monoclinic Ac<sub>2</sub>AlVO<sub>6</sub> [C2/m] | r2SCAN+U | calculated least direct gap 1.25 eV | calculated band gap with spin-orbit coupling 1.25 eV
orthorhombic LiCaSb [Pnma] | DFT-r2SCAN | bulk modulus 38 GPa
hexagonal Ti<sub>6</sub>Ga<sub>2</sub>As [P-62m] | DFT-r2SCAN | interband ε2 (3 eV) 16 | interband ε2 (5 eV) 9.0
TaCrCo [Imma] | DFT-r2SCAN | resistivity times mean free path along worst axis 12.7 ×10⁻¹⁶ Ω m²
FePdPtAu [P4mm] | DFT-r2SCAN | shear modulus 48.0 GPa | Young's modulus 132 GPa | Poisson ratio 0.38 | density 15.2 g/cm³ | hydrostatic bulk modulus 184 GPa | universal anisotropy index 0.93
K2PuO4(O2) [C2/m] | DFT-r2SCAN | sizes of spin moments (with spin-orbit coupling, Pu) 0.84 μB | net spin moment (with spin-orbit coupling) 1.93 μB per formula unit
hexagonal Sc<sub>5</sub>ZnIn<sub>3</sub> [P6<sub>3</sub>/mcm] | DFT-r2SCAN | field gradient Vzz (Zn) -2.01 ×10²¹ V/m² | field gradient's asymmetry (Zn) 0.00 | quadrupole coupling size (Zn) 5.94 MHz | highest NQR line (Zn) 1.78 MHz | field gradient Vzz (In) -9.28 ×10²¹ V/m² | field gradient's asymmetry (In) 0.53
orthorhombic KZrSnF<sub>7</sub> [Pmna] | DFT-r2SCAN (remark: elastically unstable) | elastic constant (C44) 24.5 GPa | elastic constant (C55) 9.7 GPa | elastic constant (C66) -1.1 GPa